MgAg2Au9 (P4/mmm) by r2SCAN -> Mg-site Vzz -0.09 ×10²¹ V/m², Mg quadrupolar asymmetry parameter ηQ 0.00, absolute value of the nuclear quadrupole coupling constant of magnesium 0.457 MHz, highest ν_NQR(Mg) 0.137 MHz, Ag-site Vzz 0.20 ×10²¹ V/m², Ag quadrupolar asymmetry parameter ηQ 0.00
Mg6ZnAl (P-6m2) by r2SCAN -> bulk modulus K 48 GPa
FeSi-type osmium monosilicide (P2_13) by r2SCAN with spin–orbit coupling -> r2SCAN band gap with spin-orbit coupling 0.29 eV; vs measured: band gap = 0.34 eV (cubic)
Ag5AlCl8 (I-4m2) by HSE06 -> calculated energy gap 3.2 eV
BaMg2Cl6 (P-31m) by r2SCAN+rVV10 -> electron effective mass m* 0.45 m_0
C10H22Cl4N2Pt (P2_1/c) by r2SCAN+rVV10 -> electron effective mass mn* (density of states) 6.3 m_0, NC (300 K) 4e+20 per cm³, ΔE to next CB 0.02 eV, effective hole mass for density of states calculations 18 m_0, valence band effective density of states Nv at 300 K 1.8e+21 per cm³, energy separation between the two highest valence bands 0.00 eV
V3Sb(PO4)4 (Pm) by r2SCAN+U -> asymptotic Curie temperature 25 K
YNbRh2Bi2 (Pmn2_1) by r2SCAN -> average net Bader charge per Y atom 1.65 e, average net Bader charge per Nb atom 1.30 e, average net Bader charge per Rh atom -1.17 e, average net Bader charge per Bi atom -0.31 e
Mg5Ir2AgIn2 (P4/mbm) by r2SCAN -> mean Bader atomic volume of magnesium 6.8 Å3, mean Bader atomic volume of iridium 34.1 Å3, mean Bader atomic volume of silver 34.7 Å3, mean Bader atomic volume of indium 26.1 Å3
PdP2O7 (P21/c) by r2SCAN shifted to the HSE06 gap -> n(0) 2.12, optical dielectric constant 4.48, n(589 nm) 2.28, birefringence in the long-wavelength limit 0.202, refractive-index anisotropy at 589 nm 0.302, direct optical absorption onset E_onset at 1 μm⁻¹ 2.90 eV
Cs2TlMoCl6 (Fm-3m) by r2SCAN+U+rVV10 -> max. atomic-sphere spin moment ms 2.15 Bohr magnetons
Cs2RbPu3F12 (R-3m) by r2SCAN -> electron effective mass mn* (density of states) 19 m_0, NC (300 K) 2.1e+21 per cm³, energy difference from the first conduction band to the next with the same spin 0.00 eV, separation between the spin-up and spin-down conduction band minima 0.62 eV, hole effective mass mh* 45 m_0, effective hole mass for density of states calculations 18 m_0
BaAu2GeSeS3 (P1) by r2SCAN+rVV10 shifted to the HSE06 gap -> calculated absorption onset energy minus bandgap 1.12 eV, direct optical absorption onset E_onset at 10 μm⁻¹ 3.06 eV, α at 589 nm (direct transitions only) 0.35 per μm, ideal PCE at 0.5 μm absorber thickness (direct transitions only) 11.4 %
Hf6IrSe2 (P-62m) by r2SCAN -> number of electrons in occupied 5d states per Hf atom 3.2, occupied Hf 5d band center relative to the Fermi level -2.45 eV, number of electrons in occupied 5d states per Ir atom 7.8, occupied Ir 5d band center relative to the Fermi level -3.87 eV, number of electrons in occupied 4p states per Se atom 4.3, occupied Se 4p band center relative to the Fermi level -6.01 eV
Ag2GaSe3 (Cc) by r2SCAN+rVV10 -> shear elastic modulus 9.2 GPa, Young's modulus E 26.2 GPa, Poisson's ratio 0.43, crystallographic density Dx 5.83 g/cc, modulus of hydrostatic compression 59.2 GPa, universal elastic anisotropy index 2.8
Rh4GaGe3 (R3) by r2SCAN -> ε2^inter(3 eV) 14, ε2^inter(5 eV) 11
HfTi2Te4 (C2/m) by r2SCAN+rVV10 -> local magnetic moment on Hf -0.10 Bohr magnetons, local magnetic moment on Ti 0.81 Bohr magnetons
CsCl-type CuBe by r2SCAN -> number of electrons in occupied 3d states per Cu atom 9.6, occupied Cu 3d band center relative to the Fermi level -3.89 eV
NiPd4AlAs (P4/mmm) by r2SCAN -> volume-normalised absorption cross-section of a small spherical particle in water over 400–700 nm 17 μm²/μm³, volume-normalised absorption cross-section of a small spherical particle in water over 700–1350 nm 2.6 μm²/μm³
MnIr3Al2 (P4/mmm) by r2SCAN -> volume dependence of the magnetic moment, ∂ln m/∂ln V 0.38, modulus of hydrostatic compression 236 GPa
Cs2SnTeSe2 (C2/m) by r2SCAN+rVV10 -> ΔE_hull 14 meV/atom, E_coh per atom 3.18 eV atom⁻¹, crystallographic density Dx 4.35 g/cc, SOC-corrected formation energy -1.022 eV atom⁻¹
CaYSe2 (R-3m) by r2SCAN+rVV10 -> first-neighbor distance r(Y–Se) 2.89 angstrom, first-neighbor distance r(Ca–Se) 2.91 angstrom
Au4InSn3 (P2/c) by r2SCAN -> N(EF) with SOC 0.41 per eV per atom
In11S16 (P-4m2) by r2SCAN -> number of electrons in occupied 5s states per In atom 1.0, occupied In 5s band center relative to the Fermi level -7.70 eV, number of electrons in occupied 5p states per In atom 1.5, number of electrons in occupied 3p states per S atom 4.6, occupied S 3p band center relative to the Fermi level -4.24 eV